Computed values

An O atom (of a hydroxyl; neighbours In at 2.19 Å (which has 6 O), In at 2.20 Å (6 O); H at 0.965 Å; 0.97 Å from the defect) at interstitial H (charge +1; as a hydroxyl; nearest metals In at 2.7 Å, In at 2.7 Å, Ga at 2.9 Å, In at 3.6 Å and Ga at 4.0 Å) in amorphous InGaZnO4 of low density (5.53 g/cm³) (1 eV broadening, energy scale calibrated to ZnO's measured peak) was studied in LAK with a full core hole on r2SCAN geometries (remark: not checked against measurements; a learned potential made the glass), where its O K-edge absorption cross section at the 1st of 4 peaks equals 1.39 Mb, its O K-edge XANES peak height (absolute cross section, 2nd of 4 peaks) equals 0.61 Mb, its O K-edge XAS peak height (absolute cross section, 3rd of 4 peaks) equals 0.70 Mb and its O K-edge absorption cross section at the 4th of 4 peaks equals 0.46 Mb.
Within r2SCAN with half a core hole, an O atom (neighbours Zn at 1.92 Å (which has 4 O), Zn at 2.02 Å (4 O), Zn at 2.07 Å (4 O), In at 2.16 Å (5 O)) in amorphous InZnO_x (In/Zn = 1/1) (quenched, defect-free, sample ID 1, 1 eV broadening applied, energy calibrant: measured ZnO peak) (remark: not checked against measurements; a learned potential made the glass) is found to have an O K-edge absorption cross section at the 1st of 2 peaks of 1.30 Mb and an O K-edge XANES peak height (absolute cross section, 2nd of 2 peaks) of 0.90 Mb.
Within LAK with a full core hole on r2SCAN geometries, an O atom (neighbours Ga at 1.85 Å (which has 4 O), Ga at 1.85 Å (5 O), Ga at 2.08 Å (6 O)) in amorphous Ga2O3 (quenched, defect-free, sample ID 1, 1 eV broadening applied, energy calibrant: measured ZnO peak) (remark: not checked against measurements; a learned potential made the glass) is found to have an O K-edge absorption cross section at the 1st of 3 peaks of 1.49 Mb, an O K-edge XANES peak height (absolute cross section, 2nd of 3 peaks) of 0.66 Mb and an O K-edge XAS peak height (absolute cross section, 3rd of 3 peaks) of 0.39 Mb.
Within r2SCAN with half a core hole, an O atom (neighbours Zn at 1.88 Å (which has 3 O), Zn at 1.94 Å (4 O), In at 2.03 Å (6 O); 3.02 Å from the defect) at an O vacancy (charge 0; the missing O was bonded to 1 In and 3 Zn; nearest metals Zn at 1.5 Å, Zn at 1.6 Å, In at 2.0 Å, Zn at 3.1 Å and Ga at 3.6 Å) in amorphous 2:1:2 indium-gallium-zinc oxide (smeared by 1 eV, energy axis anchored to the peak position measured for ZnO) (remark: not checked against measurements; a learned potential made the glass) is found to have an O K-edge absorption cross section at the 1st of 5 peaks of 0.99 Mb, an O K-edge XANES peak height (absolute cross section, 2nd of 5 peaks) of 0.87 Mb, an O K-edge XAS peak height (absolute cross section, 3rd of 5 peaks) of 0.86 Mb, an O K-edge absorption cross section at the 4th of 5 peaks of 0.72 Mb and an O K-edge absorption cross section at the 5th of 5 peaks of 0.44 Mb.